DFT results

derived from displacements and Berry phases for the dielectric response (r2SCAN+U) gives rhombohedral CaFe$_{3}$Ti$_{4}$O$_{12}$ (space group R3) an average polar-mode frequency ⟨ω⟩ of 75 cm⁻¹.
derived from displacements and Berry phases for the dielectric response (r2SCAN) gives monoclinic YRuO$_{4}$ (space group P2$_{1}$/c) an average polar-mode frequency ⟨ω⟩ of 197 cm⁻¹.